Simulation summary

formula & space group & case & method & remark & result \\
\hline
B-Ta2O5 & C2/c & +2% biaxial strain in the (100) plane & CHGNet 0.3.0 (machine-learned potential) & - & energy relative to the unstrained cell 6.236 meV/atom; mean in-plane stress, positive in tension 3.887 GPa \\
Mg2Cd3Se3Te2 & R3m & -4.5% biaxial strain in the (10-10) plane & PET-MAD-S 1.6+D3(BJ) (machine-learned potential) & - & energy relative to the unstrained cell 24.76 meV/atom; mean in-plane stress, positive in tension -2.926 GPa \\
hexagonal chromium disilicide & - & uniaxially strained by -2% along [11$\bar{2}$0] & DFT (r2SCAN) & - & energy relative to the unstrained cell 6.420 meV/atom; uniaxial stress, positive in tension -9.041 GPa \\
tetragonal WK$_{4}$O$_{5}$ & I4 & +1% biaxial strain parallel to (110) & Hartree-Fock & doubtful: the cells may differ in a second way, such as a distortion that only some of them made, so their differences needn't come from the stated change & energy relative to the unstrained cell -1.503 meV/atom; mean in-plane stress, positive in tension -0.347 GPa \\